Calculated properties

We ran HSE on a N_i center in InGaZnO4 (IGZO) (space group P2/m) (Ga and Zn ordered in rows, charge 0, spin 1/2, about Cs symmetry, nucleus: N with 1 O at 1.34 Å, 1 Ga at 1.91 Å and 1 In at 2.18 Å, part of the defect and with the most spin) and found that its ¹⁴N A-tensor eigenvalue of smallest magnitude is -6.97 MHz, its ¹⁴N HFC principal value Aii (second largest in magnitude) is -9.64 MHz, its largest-magnitude principal value of the ¹⁴N hyperfine tensor is 107 MHz and its core-polarization contribution to the ¹⁴N isotropic hyperfine coupling constant is -38.4 MHz.
When Hf0.5Zr0.5O2 in the polar orthorhombic Pca2_1 phase ((101) layer under equibiaxial strain of +2%, one Hf16Zr16O64 special quasi-random cell, domain-wall-free switching with interchange of spacer and polar sublayers) is calculated with GGA-PBEsol (remark: the same calculation in r2SCAN+rVV10 missed its lab check; another path to the same state is lower; real films switch at far lower fields), the intrinsic Ec from the steepest slope of the path (forward) is 16.5 MV/cm and the theoretical intrinsic coercivity from the steepest slope of the polarization-reversal path, backward is 15.6 MV/cm.
When Ni (nickel) (space group Fm-3m) ([111] tensile deformation with full transverse and shear relaxation) is calculated with GGA-PBEsol (remark: past the first instability in PBEsol), the total magnetisation of a 1-atom cell strained 15% in tension is 0.64 μ_B, the total magnetisation of a 1-atom cell strained 17.5% in tension is 0.64 μ_B, the total magnetisation of a 1-atom cell strained 20% in tension is 0.64 μ_B, the total magnetisation of a 1-atom cell strained 22.5% in tension is 0.64 μ_B, the total magnetisation of a 1-atom cell strained 25% in tension is 0.65 μ_B and the total magnetisation of a 1-atom cell strained 27.5% in tension is 0.65 μ_B.
When a C atom (in C10H24N3W; bonded to N and 3 C; one of 2 alike) of reacted W(NtBu)2(NMe2)2 (split into C10H24N3W (on Mo) and C2H6N (on Mo)) on bare Mo(110) (coverage 0.65 per nm²) is calculated with PBEsol ΔSCF on r2SCAN+rVV10 geometries (remark: its lab check passed, but had no case like this; other products may be lower), the C 1s binding energy (referenced to the Fermi level, calibrated to one measured line) is 286.18 eV.
When a Cd_i center in TiAlN2 (space group I4_1/amd) (chemically ordered alloy) is calculated with PBEsol on r2SCAN geometries (remark: not checked against measurements; a lower, disordered structure isn't counted; it pushes an atom of Ti off its site), the heat of solution of Cd from bulk cadmium is 12.12 eV.
When a Zn atom (bonded to 4 O at 1.92 to 2.26 Å) in amorphous gallium zinc oxide with an atomic Ga:Zn ratio of 1:5 (defect-free, melt-quenched sample 6) is calculated with r²SCAN (remark: such values missed their lab check; a learned potential made the glass), the C_Q (e²qQ/h) of ⁶⁷Zn is 33.6 MHz and the EFG asymmetry parameter η is 0.39.
When the band of the antisymmetric In-C stretch of CH3 bonded to In (one mode per cell) at the reacting site after the step InMe3 → InMe2* + Me* on uncovered (0001) face of ruthenium (1.0 nm² surface cell) is calculated with r2SCAN+rVV10 (remark: the product may have lower forms), the mean length of the bonds involved in the stretch is 2.190 angstrom and the Cartesian IFC between the bonded atoms in the bond direction is 7.4 eV/Å².
We ran r2SCAN+rVV10//rev-vdW-DF2 on CH3C(CH)CH3/MoSi2(110) (tetragonal phase, Mo/Si-terminated) (remark: the same calculation in rev-vdW-DF2 missed its lab check) and found that its ΔE_form (ref. CH4(g) and H2(g)) is 2.93 eV.
We ran transition-state theory on ωB97M-V//r2SCAN+rVV10 with a CCSD(T) cluster correction on the reaction O-SbCl2* + H2S → O-SbCl(SH)* + HCl (co-reactant's ligand exchange; following O-H* + SbCl3 → O-SbCl2* + HCl; the grafted Sb is bonded to one O of the surface) on α-cristobalite SiO2(101) with single silanols (one OH per surface Si) at 4.9 per nm² (1.63 nm² supercell) (remark: r2SCAN+rVV10 missed its lab check on barriers; a higher saddle may lie on the way) and found that its log10(rate/s⁻¹) per free site from the gas at 1 Torr, 100 °C is -5.6, its log10(rate/s⁻¹) per free site from the gas at 1 Torr, 200 °C is -4.1, its log10(rate/s⁻¹) per free site from the gas at 1 Torr, 300 °C is -3.1, its log10(rate/s⁻¹) per free site from the gas at 1 Torr, 400 °C is -2.4, its log10[k(100 °C)/s⁻¹], starting from the adsorbed state is -1.1 and its log10[k(200 °C)/s⁻¹], starting from the adsorbed state is 1.4.
We ran r2SCAN+rVV10 on H-passivated 4H-SiC(000-1), one H on each outermost C, after 12.2 O per nm² have been taken up (0.98 nm² supercell) (remark: a rebuilt layer, which a real surface needn't reach; on the hexagonally stacked one of this polytype's two terraces) and found that its total number of ruptured back bonds in the cell is 70.
When a polar Pca2_1 Hf0.5Zr0.5O2(001) slab between the (110) faces of two molybdenum electrodes shorted together (8 cation planes thick, ordered alloy, bcc Mo strained to fit the film, abrupt single-domain model, polarization counted from cubic fluorite, with Sc in place of all the outermost cations and 1/2 O removed for each outermost cation at its top interface, at the top electrode) is calculated with PBEsol on r2SCAN+rVV10 geometries (remark: the same calculation in r2SCAN+rVV10 missed its lab check; includes any change in the interface's bonding), the ΔΦB for electrons (P away from electrode − P toward electrode) is 1.60 eV.
When a TiCl4 adsorbate on Al-terminated Al3Ti(110) bearing 10.0 Cl atoms nm⁻² (supercell area of 1.4 nm²) is calculated with RPBE//rev-vdW-DF2 (remark: the same calculation in rev-vdW-DF2 missed its lab check on clean surfaces; the surface itself rearranges; an adsorbed state may be short-lived; the layer has a lower arrangement that the search missed; may include a further rebuilding of the surface), the E_ads (negative if bound) is 0.23 eV.
When an O atom (bonded to 4 Zn; 2.78 Å from the defect) at an O vacancy (charge 0; the missing O was bonded to 1 In and 3 Zn; nearest metals Zn at 1.6 Å, Zn at 2.1 Å, Zn at 2.3 Å, In at 2.6 Å and Zn at 3.3 Å) in amorphous indium zinc oxide with an atomic In:Zn ratio of 1:5 is calculated with LAK on r2SCAN geometries (remark: such values missed their lab check; a learned potential made the glass), the nuclear quadrupole coupling constant C_Q of ¹⁷O is 2.02 MHz.
When the reaction CH3(g) + H* → CH4(g) (abstraction by a radical) at a surface N atom on H-covered GaN(000-1) (H on three top atoms in four, 1.05 nm² cell) is calculated with r2SCAN+rVV10, the zero-point energy correction to the activation energy from the adsorbed state is -0.09 eV, the zero-point vibrational energy (ZPVE) correction to the TS energy, relative to the separated reactants is -0.04 eV, the zero-point vibrational contribution to ΔE_ads in the pre-reaction state is 0.05 eV and the ΔZPE of reaction (separated reactants → separated products) is 0.08 eV.
We ran PBEsol on HSE06 geometries on the Hf_Al–Hf_Al center in wurtzite aluminum nitride (space group P6_3mc) (charge +1, spin 1/2, about Cs symmetry, nucleus: Al with 4 N at 1.87 to 1.91 Å, 3.08 Å from the atom with the most spin) (remark: the isotropic part lacks core polarization) and found that its ²⁷Al Fermi contact coupling A_iso is 2.08 MHz and its axial part b of the aluminum-27 hyperfine interaction (A∥ = A_iso + 2b) is 3.99 MHz.
We ran r²SCAN on W diffusion along the Σ3 (112)[1-10] symmetric tilt grain boundary in fcc Ir (remark: this method missed its lab check) and found that its segregation energy, E_seg, with respect to the most stable bulk site in Ir (negative for attraction) is -0.05 eV.
When the electron-induced dipolar dissociation of gaseous WF4(NH2) into WF4⁺ and NH2⁻ is calculated with CCSD(T)//ωB97X-D3(BJ) (remark: not checked against measurements), the thermodynamic threshold energy at 0 K is 11.92 eV.
We ran HSE on In on Al's site near the interface of amorphous Al2O3 on amorphous InGaZn4O7 (0.9 Å into the amorphous Al2O3 from interface 2, at a site bonded to 5 O, Fermi level at the VBM of amorphous InGaZn4O7, against tetragonal In and fcc Al) (remark: one site in one model; a hybrid's energy for a metal is a doubtful reference; not checked against measurements) and found that its formation energy, charge state 0 is 4.46 eV.
We ran collision-limit rate theory on PBE0-D3(BJ)//ωB97X-D3(BJ) on the gas-phase ligand exchange TiH3I + AlH3 → TiH4 + AlH2I (remark: not checked against measurements; no saddle was found, and the real rate may be far lower; the pair may be trapped as a complex) and found that its log10 rate constant (upper bound, cm3 molecule-1 s-1, 100 °C, high-P limit) is -16.1, its log10 rate constant (upper bound, cm3 molecule-1 s-1, 200 °C, high-P limit) is -14.7, its log10 rate constant (upper bound, cm3 molecule-1 s-1, 300 °C, high-P limit) is -13.7 and its log10 rate constant (upper bound, cm3 molecule-1 s-1, 400 °C, high-P limit) is -13.1.
When a free-standing (0001) film of 10 cation layers cut from wurtzite (P63mc) ZnO (2×2 cell, with 2 × (F⁻ added on the positive face and H⁺ added on the negative face) per 36 Å² cell) is calculated with PBEsol on r2SCAN+rVV10 geometries (remark: not checked against measurements; sensitive to the arrangement of H), the vacuum level difference between the polar faces (positive minus negative) is 2.47 eV.
When the Rh(hfac)(CO)2* → Rh(hfac)(CO)* + CO* step on a rhodium(111) surface precovered with 11.4 aluminum atoms per nm² (1.57 nm² cell, hfac: hexafluoroacetylacetonate) is calculated with harmonic transition-state theory on optB88-vdW//rev-vdW-DF2 (remark: the same calculation in rev-vdW-DF2 missed its lab check on clean surfaces' barriers; the surface itself rearranges; it may split as it lands; the layer has a lower arrangement that the search missed; the search may have missed a lower arrangement of the layer; may be too fast, as any rise to the separated fragments isn't counted), the log10 of the forward rate constant in s⁻¹ at 200 °C is 6.5, the log10 of the forward rate constant in s⁻¹ at 300 °C is 7.5 and the log10 of the forward rate constant in s⁻¹ at 400 °C is 8.3.
When interstitial H in Ta5N6 (space group P63/mcm) (most stable site, H next to 1 N, host N displaced off the lattice sites) is calculated with r²SCAN (remark: the real crystal is probably full of vacancies, unlike this ideal one; rough, from a coarse k-mesh), the trace of the relaxation volume tensor is 1.9 Å3.
When a Ga atom (bonded to 5 O; 3.13 Å from the defect) at interstitial H (charge -1; as H on metal; nearest metals In at 1.8 Å, In at 1.9 Å, Ga at 2.9 Å, Ga at 3.0 Å and Ga at 3.1 Å) in non-crystalline In–Ga–Zn oxide with [In]:[Ga]:[Zn] = 3:2:1 is calculated with LAK on r2SCAN geometries (remark: such values missed their lab check; a learned potential made the glass; usually not the lowest form at this charge; includes a lasting rearrangement of the glass), the NQCC C_Q for Ga-71 is -8.7 MHz.
When a Ga atom (bonded to 4 O; 3.71 Å from the defect) at an O vacancy (charge +2; the missing O was bonded to 1 In, 1 Ga and 1 Zn; nearest metals Zn at 2.3 Å, In at 2.4 Å, Ga at 2.6 Å, In at 3.0 Å and In at 3.2 Å) in non-crystalline In–Ga–Zn oxide with [In]:[Ga]:[Zn] = 2:3:1 is calculated with LAK on r2SCAN geometries (remark: such values missed their lab check; a learned potential made the glass; includes a lasting rearrangement of the glass), the NQCC C_Q for Ga-71 is -11.2 MHz.